Calculated properties

Calculations on Mn2AgCsCl6 (C2/c) with r2SCAN+U+rVV10 yield a ΔEf of -1.5 eV/atom.